Crystal; Space group; Case; Functional; Remark; Transition level above valence band (0/-2) [eV]; Transition level below conduction band (0/-2) [eV]
Sr2O(CN2); R-3m; O_{i} defect; HSE06; further charges may be stable; 2.51; 2.41